Calculated properties

formula, space group, case, functional, remark, ω_max(Γ) [cm⁻¹]
MgHfIrAl, F-43m, -, PET-OMAD-S (machine-learned potential), without LO-TO splitting, 328
Hg3SSe2, No. 156, 2 GPa, PET-OMat-S (machine-learned potential), without LO-TO splitting, 265
Hf2SnN, No. 166, -, HISS, without LO-TO splitting, 559
Li2AuCu3, No. 123, -, HSE06, without LO-TO splitting, 425
wolframite-type GaNbO4, -, -, SevenNet-l3i5 (machine-learned potential), without LO-TO splitting, 775
Cd3Sn2ZnO6, No. 5, -, MACE-MPA-0 (machine-learned potential), without LO-TO splitting, 493
CsGaTe2, C2, -, PBEsol, without LO-TO splitting, 238
GeSn2, No. 156, +4.5% uniaxial deformation along [0001], r2SCAN, without LO-TO splitting, 212
InGa2BSb4, No. 6, -, PBEsol, without LO-TO splitting, 484
rocksalt SnSe, No. 225, +1.2% uniaxial deformation along [110], LDA, doubtful; without LO-TO splitting, 44
C49 HfSi2, No. 63, -, r2SCAN, without LO-TO splitting, 456
HfTiSe2Te2, No. 10, -, HSE06+D3(BJ), without LO-TO splitting, 275